Calculated properties

Task: estimate the PBEsol result for holmium polonide (space group I4/mmm) (ε_biax = +1% in the (001) plane) (remark: doubtful).
Answer: d_max from Ho to its first coordination shell 3.214 angstrom and (001) out-of-plane strain -0.089 %